Calculated properties

PET-OMat-S (machine-learned potential) gives Ba3Mg4Zn2Sb6 (space group P31m) a bulk elastic modulus of 36 GPa. GGA-PBEsol gives NbRh2Al (space group P4/mmm) a bulk elastic modulus of 229 GPa.